Simulation summary

formula	system	functional	remark	oxygen-17 quadrupolar coupling C_Q [MHz]	quadrupolar asymmetry parameter η_Q
amorphous InGaZnO4 of low density (4.75 g/cm³)	O atom (bonded to 1 In and 2 Ga; 2.72 Å from the defect) at an O vacancy holding one H (charge -1; as H on metal; the missing O was bonded to 2 Ga and 1 Zn; nearest metals Zn at 1.7 Å, Ga at 1.7 Å, Ga at 2.9 Å, Ga at 3.5 Å and In at 3.8 Å)	r²SCAN	such values missed their lab check; a learned potential made the glass; metals trap two of the electrons, and in HSE06 such forms are almost never as stable as charge +1	5.05	0.72